Calculated properties

1. CoO3Rb2 (space group Cmce): r2SCAN+U shear elastic modulus 17.5 GPa, Young's modulus 45.3 GPa, Poisson's ratio σ 0.29, D_calc 4.06 g/cm3, B 36.0 GPa, universal elastic anisotropy index 1.1